Simulation summary

barium zirconium titanium oxide (Ba₃ZrTi₂O₉) [Amm2], (100)-plane biaxial strain: +1% by rigid-ion Morse (force field) (remark: doubtful) → cell volume per atom 13.7 A^3/atom